First-principles data

With r2SCAN+rVV10, we obtain for the tetragonal ZnF2(101)/hexagonal WS2(0001) interface a work of separation of 0.34 J/m², a shortest distance across of 2.86 Å and an interface dipole of 0.44 eV.